Calculated properties

Fe6Pt5Ni in Immm, -1% biaxial strain in the (100) plane | SevenNet-0 (machine-learned potential) | strain energy per atom 1.397 meV/atom | mean biaxial stress (tension positive) -1.699 GPa
CoRuCuAl₂ in #99, [001]–[100] shear strain: +3.6% | PET-MAD-S 1.6 (machine-learned potential) | strain energy per atom 6.487 meV/atom | shear stress σs 4.718 GPa
Fe₂CoMn₃ in #10, -1.5% biaxial strain in (010), no Poisson relaxation | MEAM (force field) | strain energy per atom 6.419 meV/atom | mean biaxial stress (tension positive) -6.010 GPa
CsTaAs₂O₈ in #12, (010) plane strained biaxially by +1% | r2SCAN | strain energy per atom 0.157 meV/atom | mean biaxial stress (tension positive) 0.408 GPa
Nb2AsP in Cm, -1.5% uniaxial strain along [001] | SevenNet-0 (machine-learned potential) | strain energy per atom 1.915 meV/atom | uniaxial stress (tension positive) -2.377 GPa
strontium metaniobate in #162, -2.4% biaxial strain in (0001), no Poisson relaxation | PBEsol (remark: doubtful: two programs disagree under PBEsol) | strain energy per atom 20.37 meV/atom
Gd2S3-type yttrium(III) oxide in #62, -2% [010] uniaxial strain | PBEsol | strain energy per atom 4.988 meV/atom | uniaxial stress (tension positive) -6.271 GPa
rock-salt PbTe in Fm-3m, +3.6% shear strain between [110] and [001] | PBEsol | strain energy per atom 1.993 meV/atom | shear stress σs 0.532 GPa